compound, symmetry, system, functional, remark, result
"α-Ga2O3:Mo (R-3c) with Mo_Ga on 3.12% of Ga sites, 1.3×10²¹ cm⁻³", -, "non-SOC calculation, ordered array of neutral impurities, host at its undoped r2SCAN lattice constants", TASK on r²SCAN geometries, not checked against measurements, "mean energy of the majority-spin Mo d level in the conduction band above the valence band edge 7.09 eV; minimum energy of the spin-majority Mo d level in the CB, measured from the valence band maximum 6.95 eV; top of the Mo d level for majority spin inside the conduction band, VBM-referenced 7.17 eV; electron filling of the spin-majority Mo d-derived level in the conduction band 0.0 %; share on Mo of the majority-spin Mo d level in the conduction band 55 %"
"aminated monoclinic HfO2(001), with 3.8 bridging NH2 and 3.8 bridging OH per nm²", -, "surface N atom (bonded to 2 H, and to O of the adsorbate; 1.2 Å above the adsorbate-free surface's top heavy atom) beside reacted atomic O (turned into H2NO (with NH2 from the slab, on Hf)), coverage 0.95 per nm²", PBEsol ΔSCF on r²SCAN+rVV10 geometries, "its lab check passed, but had no case like this; the surface is metastable, as it has a lower form; other products may be lower", "N 1s core-level binding energy (CLBE, from the surface's pre-adsorption vacuum level, aligned to one measured peak) 404.65 eV"
P3̅m1 HfS2 with Ta at 3.1×10²⁰ cm⁻³ on 2.08% of Hf sites, -, "layered bulk crystal, periodic neutral dopants, pristine r2SCAN+rVV10 cell, no SOC", TASK on r²SCAN+rVV10 geometries, not checked against measurements, "mean energy of the majority-spin Ta d level in the conduction band above the valence band edge 2.00 eV; minimum energy of the spin-majority Ta d level in the CB, measured from the valence band maximum 1.83 eV; top of the Ta d level for majority spin inside the conduction band, VBM-referenced 2.07 eV; electron filling of the spin-majority Ta d-derived level in the conduction band 0.0 %; share on Ta of the majority-spin Ta d level in the conduction band 39 %"
"(100) surface of silicon, initially bare with p(2×2) buckled dimers, after addition of 13.5 fluorine atoms per square nanometer", -, "one impact of a neutral 50 eV Ar atom, incident normal to the surface, aimed at a point 0.1 Å from the highest Si atom, on a line 1.30 Å from F 0.8 Å above the top and 1.50 Å from F 0.6 Å above the top, slab at 0 K, at the time of maximum force acting on the projectile", DFT-r2SCAN, "not checked against measurements; one trajectory, not a mean", "relative potential energy (reference: substrate at rest, projectile far from the surface) 25.52 eV"
hydroxylated (101) face of α-cristobalite SiO2 with 4.9 OH nm⁻² present as single silanols, -, "band of the Si-O stretch of OH bonded to Si (mixed with the bend of OH bonded to Si; motion of the slab's own bonds; one mode per cell) at the reacting site before the step O-Hf(OMe)3* → O-HfH(OMe)2* + H2C=O (earlier: Hf(OMe)4 monomer binds at O-H and loses OMe as MeOH), A_cell = 1.6 nm²", DFT-PBEsol, "not checked against measurements; rough, from few k-points", "I_IR per cell (in-plane, x + y) 59 km/mol"
rock-salt PbSe, Fm-3m, interstitial Ru, r²SCAN+rVV10 with HSE06 band edges, a lower state may be missing; a charge may not be stable; this method missed its lab check on levels, 0–0 transition energy for electron capture starting from charge state +2 0.52 eV; Franck–Condon relaxation energy on electron trapping by the +2 charge state 0.29 eV; avg. phonon energy (e⁻ capture at q = +2) 14 meV; lower bound on the Huang–Rhys factor S for electron capture in charge state +2 20.3; classical electron capture barrier for charge state +2 0.05 eV
alpha-alumina, "R-3c, rhombohedral", "Ge_Al–Mg_Al complex, charge 0, atom: O with 2 Al at 1.84 to 1.88 Å, 1 Ge at 1.92 Å and 1 Mg at 2.13 Å, 1.9 Å from the defect", DFT-r2SCAN, -, net Bader charge on O in the ground state -1.55 e; Bader charge difference Δq of O (defective minus pristine crystal) 0.13 e
"free-standing ZrO2 slab (parent phase: polar orthorhombic Pca21, orientation: (111), cation layers: 6)", -, "polar axis c, with 1 × (OH⁻ added on the positive face and H⁺ added on the negative face), doped with 1 Ti for Zr per 46 Å² cell, dopants in the outermost cation layer at the polarization's negative face", PBEsol on r²SCAN+rVV10 geometries, not checked against measurements; sensitive to the arrangement of H, doping-induced shift of the vacuum level at the positive polar face relative to that at the negative polar face -0.11 eV
F on O's site in amorphous Ga-Zn oxide (Ga:Zn = 1:1), -, "at an O site originally bonded to Ga at 1.83 Å, Ga at 1.84 Å, Zn at 1.98 Å", DFT-HSE06, a learned potential made the glass; not checked against measurements; one site in one model; one of its charges may have a lower form; includes a lasting rearrangement of the glass, transition level (+1/-1) below E_c -0.15 eV
one Nb atom on free-standing monolayer 1H-WSe2 with O in place of one Se of the upper face, -, -, RPBE on r²SCAN+rVV10 geometries, "the same calculation in r2SCAN+rVV10 missed its lab check; the highest hop lies on one face, not in the crossing", "saddle-point energy for passing through, measured from the free-atom limit -0.89 eV; ΔE_TS for passing through the sheet (ref. adatom on pristine sheet) 0.33 eV"
TaC, Fm-3m, interstitial Nb, PBEsol on r²SCAN geometries, not checked against measurements, E_sol(Nb) vs. bulk Nb 11.87 eV
K-for-Zr substitution in amorphous Zr41Si11N48, -, unweighted average over sites, DFT-r2SCAN, not checked against measurements; a learned potential made the glass; only 2 sites gave a value; sites were chosen for an easy hop of the host's atom, "dopant–vacancy pair binding energy, adjacent Zr vacancy, positive if attractive -0.16 eV; energy barrier for hopping into an adjacent Zr vacancy 0.69 eV; vacancy-mechanism activation energy referenced to Zr self-diffusion, ΔE_m − E_b with E_b positive for attraction -1.48 eV"
"Ru(0001), with a quarter layer of O in hcp hollows (2×2)", -, "band of the antisymmetric C-H stretch of CH3 bonded to Pt (6 modes per cell) at the reacting site after the step Pt(MeCp)Me3 → C9H15Pt* + H* (Pt(MeCp)Me3 dissociates at a C-H bond of the ring's methyl), 1.0 nm² cell", r²SCAN+rVV10, the product may have lower forms, "mean length of the bonds involved in the stretch 1.092 angstrom; k_∥ (Cartesian, interatomic, along the bond) 30.5 eV/Å²"
TS3 for Si–O cleavage by HF in the SiO2 cluster model Si(OH)3-OSi(OH)3 in aqueous solution, -, "2 further explicit waters, etchant at 1 mol/L, associative path; at this point: Si-O breaks", ωB97M-V/SMD//B3LYP-D4, -, Wiberg bond index (WBI) for the Si-O bond to the departing group 0.23; IAO charge on the central Si atom 1.96 e; net atomic charge of the leaving O from IAO population analysis -0.87 e
amorphous In-Zn oxide (In:Zn = 1:3), -, "Zn atom (neighbours O at 1.91, 2.00, 2.07 and 2.41 Å; H at 1.65 Å; nearest metal Zn at 2.86 Å; 1.65 Å from the defect) at an O vacancy with one H 3.7 Å away (charge -1; as H on metal; the missing O was bonded to 4 Zn; the metals nearest to the vacant site are Zn at 1.3 Å, Zn at 1.7 Å, Zn at 1.7 Å, Zn at 2.8 Å and In at 3.3 Å)", HSE06 on r²SCAN geometries, "such values missed their lab check; a learned potential made the glass; it may ionize in a larger cell; metals trap two of the electrons, and in HSE06 such forms are almost never as stable as charge +1; includes a lasting rearrangement of the glass", ⁶⁷Zn C_Q 18.9 MHz; EFG tensor asymmetry 0.56
the aqueous cleavage of the Si-N bond of SiCl(OH)2-NHSiH3 (a cluster model of nitride with leftover Cl) by H2F3⁻, -, "3 further explicit waters, etchant at 1 mol/L, associative path", PBE0-D3(BJ)/SMD//B3LYP-D4, this method missed its lab check; the change with temperature is unreliable; ωB97M-V's Si-N barriers are far below those from measured etch rates, log10(k_Eyring/s⁻¹) per bond at 80 °C with 1 mol/L etchant 5.5
rhodium, "Fm-3m, cubic", "freestanding 2.96-nm-thick (110)-oriented thin film, 22-layer slab", PBEsol on rescaled r²SCAN geometries, functionals differ widely on its moments, density of states at the Fermi level 1.38 states/(eV atom)
gaseous W(CO)(PH3), -, name: carbonyl(phosphine)tungsten, G0W0@ωB97X-D3(BJ)//ωB97X-D3(BJ), not checked against measurements, "binding energy of occupied level 19, counted from the highest, with levels of like energy grouped 31.7 eV"
interphase-boundary diffusion of O along coincidence-matched Rh(111)/N-terminated WC-prototype TaN(0001), -, "16:13 heterointerface supercell, azimuthal angle 13.9°, misfit strain of 1.5% and 1.5% accommodated in TaN", DFT-r2SCAN, this method missed its lab check; an idealized interface, energy of O in the substitutional position above its ground-state configuration there 0.00 eV; E(O_i) − E(most stable O state there) 0.92 eV
"β-phase Ga2O3(010) surface after hydroxylation, with areal densities of 5.8 nm⁻² for terminal OH and 5.8 nm⁻² for bridging OH", -, "reaction O-ZnMe* + H2O → O-Zn(OH)* + CH4 (co-reactant's ligand exchange; following O-H* + ZnMe2 → O-ZnMe* + CH4; the grafted Zn is bonded to one O and two OH of the surface), lateral cell area of 1.37 nm²", r²SCAN+rVV10, -, net Bader charge of the reacting Zn atom at the saddle point 1.29 e; net Bader charge of the reacting C atom at the saddle point -0.42 e; net Bader charge of the reacting O atom at the saddle point -1.20 e; net Bader charge of the reacting H atom at the saddle point 0.41 e
shorted MIM capacitor with a wurtzite Al0.67Sc0.33N(0001) layer and SrIrO3(001) electrodes (IrO2 termination), -, "8 cation planes thick, ordered alloy with zigzag chains of the rarer cation, cubic perovskite SrIrO3 strained to fit the film, single domain, polarity named as it started, at the interface that the polarization points toward", r²SCAN+rVV10, "not checked against measurements; the electrode is strained by up to 5.1%; the film didn't stay uniform, so its phase and any polarization are only the starting ones; an electrode reconstructed; an interface reacted", area-normalised count of contacts from film aluminum to electrode oxygen 7.2 per nm²; shortest Al(film)–O(electrode) distance 1.79 angstrom; mean contact distance between the film's aluminum and the electrode's oxygen atoms 1.82 angstrom; area-normalised count of contacts from film scandium to electrode oxygen 4.8 per nm²; shortest Sc(film)–O(electrode) distance 1.98 angstrom; mean contact distance between the film's scandium and the electrode's oxygen atoms 2.07 angstrom
V_O in a-In-Mg-Zn-O (In:Mg:Zn = 3:1:2), -, avg. over sites, HSE06 (relaxed in HSE06), "a learned potential made the glass; not checked against measurements; the RPA puts such levels lower in energy; leaves out sites that trap nothing, so probably too deep for the whole film; some of its traps are shallow in r2SCAN, and may ionise in a larger cell", "transition level (+2/0) below E_c -0.34 eV; (+2/0) charge transition level below the conduction band minimum, after any downhill hop in each charge state -0.46 eV; +2/0 transition level below the conduction band, with both charges kept at one site -0.14 eV"
pristine Ti(0001), -, "O atom (in C2H3O; bonded to C, and to 3 Ti of the surface) of reacted acetic acid (split into C2H3O (on Ti) and OH (on Ti)), coverage 0.84 × 10¹⁴ cm⁻²", PBEsol ΔSCF on r²SCAN+rVV10 geometries, "its lab check passed, but had no case like this; other products may be lower", BE(O 1s) relative to the Fermi edge with single-line experimental calibration 532.38 eV
Si0.5Ge0.5(100)-2×1 with 1 ML of Cl (one on every dimer atom), -, "O atom (bonded to O, and to Si of the surface; O-O 1.51 Å, O-surface Si 1.76 Å) of intact adsorbed O2, coverage 0.82 × 10¹⁴ cm⁻²", r²SCAN+rVV10, "one random arrangement of the alloy; at best metastable, as a reacted form is lower; a bond of the surface opens", z − z(top heavy atom of the adsorbate-free surface) -1.5 angstrom